Formula  Symmetry  Case  Theory  Remark  Result
V3C  Cmcm  (010) surface, 12.6 Å film  r2SCAN+rVV10  -  work function 4.45 eV
CdI2  No. 166  2D slab, 1 layer  DFT-LDA  -  m_e* 0.45 m_e
Pd2NiPt3Si4  No. 38  -  PET-OMat-S (machine-learned potential)  -  isotropic aggregate V_S 1.767 km/s; Debye temperature from elastic constants 246.3 K
2H-NbS2  No. 194  Ru substitutional on Nb (Ru_Nb), 1 in 8  r2SCAN-L  doubtful: it includes the strain energy of another functional's geometry  energy of substitution 1.17 eV
PdPtGe  No. 119  Co substitutional on Pt (Co_Pt), 25% Co  r2SCAN meta-GGA  -  electronic density of states near the Fermi level (within about 0.4 eV) 0.366 states/eV per atom
Nb5S4 (101)  No. 87  9.3 Å film  r2SCAN meta-GGA  -  work function 3.67 eV
ordered MgSe0.25Te0.75  No. 160  As substitutional on Se (As_Se), 1 in 4  mBEEF  -  net μ_spin per cell 1 μ_B; largest single-site spin moment (m_max) 0.304 μ_B
Zr2AuAg  No. 99  -  optB88-vdW  -  calculated energy band gap 0.00 eV
Fe5B2  Cmmm  (100) surface, 7.2 Å film  DFT (PBEsol)  -  work function 4.47 eV
Fe5Co  No. 10  -  DFT (PBEsol)  -  electronic density of states near the Fermi level (within about 0.4 eV) 0.812 states/eV per atom; DOS spin polarization near E_F 19.32 %; G_Hill 102.1 GPa; E_VRH 262.7 GPa; largest single-site spin moment (m_max) 2.531 μ_B; ν_VRH 0.286
SnSb2Te4  No. 166  Ag substitutional on Sn (Ag_Sn), 1 in 4  TPSS  -  calculated largest spacing between adjacent energy levels near the Fermi level 0.419 eV; calculated occupied-unoccupied gap 0.000 eV
Co4Cu  No. 87  -  GAM  -  electronic density of states near the Fermi level (within about 0.2 eV) 0.959 states/eV per atom; DOS spin polarization near E_F -72.60 %; largest single-site spin moment (m_max) 1.810 μ_B